Computed values

| formula | system | method | remark | result |
|---|---|---|---|---|
| HBr adsorbed on a bare amorphous InGaZnO4 slab | coverage 0.86 per nm², reacted: split into Br (on Zn) and H (on O), 1 Br-H bond opened | rev-vdW-DF2//r2SCAN+rVV10 | not checked against measurements; one small patch, and a learned potential made the glass | reactive adsorption energy E_ads vs. gas-phase adsorbate (more negative = stronger binding) -2.47 eV |
| m-HfO2 | Ir_Hf, net spin moment: 0 μB for charge -1, 1 μB for charge -2 | r²SCAN | a lower electronic state was found; one charge is never the lowest (negative U); one vibration describes it poorly; such values missed their lab check | Huang–Rhys factor S for relaxation in charge state -1 from the geometry of charge state -2 120; effective vibrational quantum ħΩ at charge -1 along the generalized coordinate Q between charge states -1 and -2 25 meV; effective vibrational quantum ħΩ at charge -2 along the generalized coordinate Q between charge states -1 and -2 16 meV |
| silylated SiO2 (α-cristobalite, (101) face) with 2.4 –OSi(CH₃)₃ and 2.4 residual OH per nm² | C atom (in C3H6O2; bonded to 2 O and C, and to C of the surface) of reacted EtCOOH (turned into C4H9O2 (with CH3 from the slab, on Si)), adsorbed at a surface density of 0.61 × 10¹⁴ per cm² | r2SCAN ΔSCF on r2SCAN+rVV10 geometries | its lab check passed, but had no case like this; one of several forms of this termination; other products may be lower | C 1s core-electron binding energy (CEBE) from the adsorbate-free substrate's vacuum level on a scale anchored to one measured line 292.60 eV |
| H at a subsurface interstitial site of Cu(111) | H coverage 15.8 atoms/nm² (8 per cell), most weakly bound atom at its most stable subsurface site within 2.15 Å of the surface, the rest staying adsorbed | RPBE on rescaled rev-vdW-DF2 geometries | the same calculation in rev-vdW-DF2 missed its lab check on pure metals; metastable, as a structure with another adatom moved lies lower | E − E(H on surface) 0.34 eV |
| an extra Li atom in amorphous sp²-bonded BN | charge +1, mean over cells' lowest sites | r²SCAN | the glass is a bond-switching model | Bader charge on the Li atom 0.91 e; net spin moment 0 μB |
| amorphous In-Zn oxide (In:Zn = 1:2) | Zn atom (bonded to 4 O; 3.87 Å from the defect) at an O vacancy holding one H (charge -1; as H on metal; the missing O was bonded to 4 In; nearest metals In at 1.9 Å, In at 2.2 Å, In at 2.3 Å, In at 2.7 Å and Zn at 2.9 Å) | r²SCAN | such values missed their lab check; a learned potential made the glass; it may ionize in a larger cell; metals trap two of the electrons, and in HSE06 such forms are almost never as stable as charge +1 | QCC C_Q for Zn-67 -16.9 MHz; quadrupolar asymmetry parameter ηQ 0.34 |
| antipolar orthorhombic (Pbca) HfO2 with Ti on 37.5% of the cation sites | stress-free, one quasi-random Hf20Ti12O64 cell | r2SCAN+rVV10 | not checked against measurements | calculated E_gap (counting any defect levels) 2.89 eV |
| clean (110) surface of molybdenum | C atom (bonded to 3 H and N; 2.8 Å above the adsorbate-free surface's top heavy atom; one of 4 alike) of intact adsorbed Sn(NMe2)4, adsorbed at a surface density of 0.89 × 10¹⁴ per cm² | r2SCAN on r2SCAN+rVV10 geometries | at best metastable, as a reacted form is lower | ground-state q_Bader(C) 0.32 e; Bader charge of C with the core hole (hole charge included) -0.80 e; gain in QTAIM electron population of the adsorbate due to the core hole (exaggerates the charge transfer) 0.56; peak-to-peak variation of the initial-state carbon 1s shift among like atoms 0.14 eV |
| hcp Ru (10-11)[1-210] symmetric tilt grain boundary containing Ge | one segregated atom for every 0.66 nm² of boundary | PBEsol | the same calculation in r2SCAN missed its lab check | E_seg at the most favorable segregation site, relative to a substitutional site in bulk Ru (negative if bound) -0.71 eV |
| chlorine-passivated Si(100)-2×1 surface with a single Cl on every dimer atom | C atom (bonded to 3 H and C) of intact adsorbed BuNH2, adsorbed at a surface density of 0.85 × 10¹⁴ per cm² | r2SCAN ΔSCF on r2SCAN+rVV10 geometries | - | C 1s core-electron binding energy (CEBE) from the adsorbate-free substrate's vacuum level on a scale anchored to one measured line 290.44 eV |
| elementary step AlHF2* → AlF2* + H* at the Al/Ni-terminated (110) surface of NiAl | - | optB88-vdW//rev-vdW-DF2 | the same calculation in rev-vdW-DF2 missed its lab check | energy barrier for the surface reaction from the adsorbed initial state 0.07 eV; transition-state energy relative to the gas-phase reactant -1.78 eV |
| O_i in a TaN(001)/a-HfO2/TaN(001) stack with 4.8 extra O atoms/nm² | at interface 1, 9.7 Å from the electrode's outer plane, in amorphous HfO2, 8.0×10¹³ per cm² | LAK | one site in one model | charge state of the defect when the electrode sets the Fermi level -2 e; number of electrons the electrode gains from the defect, from Bader analysis -0.91; Bader partial charge of O -1.35 e |